| Compound | Symmetry | System | Functional | Remark | Result |
|---|---|---|---|---|---|
| (0 1 0) ScWO₄ surface | No. 65 | 6.9 Å film | DFT (r2SCAN) | - | density of states N(E) averaged over approximately EF ± 0.2 eV 0.561 states/eV per atom |
| (11-20) CoCu surface | No. 166 | 5.0 Å film | DFT-PBEsol | - | density of states N(E) averaged over approximately EF ± 0.2 eV 0.803 states/eV per atom; largest atomic spin magnetic moment 1.842 μB |
| Sc5ZrRu6 | Immm | (001) surface, 20.2 Å film | DFT (LDA) | - | density of states N(E) averaged over approximately EF ± 0.2 eV 0.812 states/eV per atom |
| MoIr₂Co | No. 139 | - | hybrid DFT (HSE06) | - | density of states N(E) averaged over approximately EF ± 0.2 eV 0.357 states/eV per atom; spin polarisation near the Fermi level -4.95 %; largest atomic spin magnetic moment 2.208 μB |
| ScRh3 | Pm-3m | (111) surface, 9.0 Å film | hybrid DFT (HSE06) | - | density of states N(E) averaged over approximately EF ± 0.2 eV 0.571 states/eV per atom |
| (1 0 1) Sc₃Rh₂Pt surface | No. 123 | 9.1 Å film | DFT-PBEsol | - | density of states N(E) averaged over approximately EF ± 0.2 eV 0.503 states/eV per atom |
| (10-11) Cu₂SnP₂ surface | No. 164 | 11.8 Å film | DFT (r2SCAN) | - | density of states N(E) averaged over approximately EF ± 0.2 eV 0.403 states/eV per atom |
| Mn2Fe3Al3 | Immm | (010) surface, 3.9 Å film | DFT (r2SCAN) | - | density of states N(E) averaged over approximately EF ± 0.2 eV 0.738 states/eV per atom; spin polarisation near the Fermi level 26.61 %; largest atomic spin magnetic moment 2.613 μB |
| (1 0 0) ordered SnSi₁.₅Ge₁.₅C surface | No. 119 | 7.5 Å film | DFT (r2SCAN) | - | density of states N(E) averaged over approximately EF ± 0.2 eV 0.259 states/eV per atom |
| ZrCd | P4/nmm | (110) surface, 8.7 Å film | v2-sregTM | - | density of states N(E) averaged over approximately EF ± 0.2 eV 0.874 states/eV per atom |
| (0001) Mn₃Ni surface | No. 194 | 7.8 Å film | DFT (r2SCAN) | - | density of states N(E) averaged over approximately EF ± 0.2 eV 0.864 states/eV per atom |
| (1 0 0) ZrCo₄Ge₆ surface | No. 121 | 9.2 Å film | DFT (r2SCAN) | - | density of states N(E) averaged over approximately EF ± 0.2 eV 0.593 states/eV per atom |
| (1 0 1) Zr₃Ir surface | No. 121 | 12.5 Å film | hybrid DFT (HSE06) | - | density of states N(E) averaged over approximately EF ± 0.2 eV 0.863 states/eV per atom |
| (1 1 0) LaCoPdSb₂ surface | No. 129 | 6.8 Å film | vdW-DF2 | - | density of states N(E) averaged over approximately EF ± 0.2 eV 0.874 states/eV per atom |
| (1 1 0) Zr₂FeIn surface | No. 123 | 11.1 Å film | DFT-PBEsol | - | density of states N(E) averaged over approximately EF ± 0.2 eV 0.774 states/eV per atom; largest atomic spin magnetic moment 0.000 μB |
| (0 1 0) Ag₃GaAl₂ surface | No. 59 | 17.5 Å film | r2SCAN-L | doubtful | density of states N(E) averaged over approximately EF ± 0.2 eV 0.261 states/eV per atom |
| (1 1 0) MgPdAuZn surface | No. 216 | 11.1 Å film | DFT (LDA) | doubtful | density of states N(E) averaged over approximately EF ± 0.2 eV 0.362 states/eV per atom |
| (0 1 0) SrGaBi surface | No. 62 | 9.7 Å film | DFT-PBEsol | - | density of states N(E) averaged over approximately EF ± 0.2 eV 0.224 states/eV per atom |
| (11-20) YHfPt₄Ga₂ surface | No. 187 | 6.4 Å film | hybrid DFT (HSE06) | - | density of states N(E) averaged over approximately EF ± 0.2 eV 0.441 states/eV per atom |
| (1 1 0) TiWN surface | No. 109 | 6.0 Å film | DFT-PBEsol | - | density of states N(E) averaged over approximately EF ± 0.2 eV 0.828 states/eV per atom |
| Ti₆N₂O | No. 162 | - | HISS | - | density of states N(E) averaged over approximately EF ± 0.2 eV 0.347 states/eV per atom |
| (1 0 0) Mg₃MnO₄ surface | No. 139 | 10.6 Å film | DFT-PBEsol | not the ground state | density of states N(E) averaged over approximately EF ± 0.2 eV 0.042 states/eV per atom; spin polarisation near the Fermi level 72.76 %; largest atomic spin magnetic moment 4.228 μB |
| (0 1 0) TiMoAl₂ surface | No. 44 | 12.6 Å film | DFT (LDA) | - | density of states N(E) averaged over approximately EF ± 0.2 eV 0.705 states/eV per atom |
| MgYAuCu | F-43m | (110) surface, 9.5 Å film | DFT (r2SCAN) | - | density of states N(E) averaged over approximately EF ± 0.2 eV 0.719 states/eV per atom |